DFT results

When STeZn₂ (P3m1) ((11-20) in-plane biaxial strain of -2.25%, no out-of-plane cell relaxation) is calculated with PBE+D3(BJ), the me* is 0.16 m_0.
We ran PBE on C₆Si₅Sn (P3m1) and found that its me* is 0.42 m_0.
When GeSSe (P3m1) is calculated with r²SCAN+D3(BJ), the me* is 0.31 m_0.
We ran PBE+D3(BJ) on HfS₂Se₂Sn (P3m1) and found that its me* is 0.49 m_0.